DFT results

compound; theory; smallest Mg-Mg interatomic spacing [Å]; closest Mg-O distance [Å]; smallest O-O interatomic spacing [Å]
Σ9 (221)[1-10] symmetric tilt grain boundary in rock-salt MgO; r²SCAN; 2.77; 1.93; 2.79